Compound; Case; Theory; Remark; Layer-6-to-layer-2 fourfold-site segregation energy, negative if favourable [eV]; ΔE_seg(6→2, 3-fold site), negative = favourable [eV]; Segregation energy from the sixth to the fourth atomic layer, negative if favourable [eV]
clean GaAs(001)-(2×4)β2; neutral Cd atom on Ga's site, 2.55 nm² surface cell; RPBE//r²SCAN+rVV10; "r2SCAN+rVV10 missed its lab check; a carrier lies partly on the slab's underside; may include the trapping of the dopant's carrier"; -0.13; -0.35; -0.19